Simulation summary

When AuCo₂Zr₂ (space group P4/mbm, tetragonal) is calculated with r2SCAN, the slowest magnon speed is 51 km/s.
We ran r2SCAN on Cu₂LaCaO₅ (space group P4/mmm, tetragonal) (remark: The state that began with all its spins parallel has lost its moments, and lies 54 meV per spin above this order in r2SCAN, which is far less than parallel spins do in the model. So its spins don't follow the model, and none of these values can be relied on) and found that its slowest magnon speed is 48 km/s.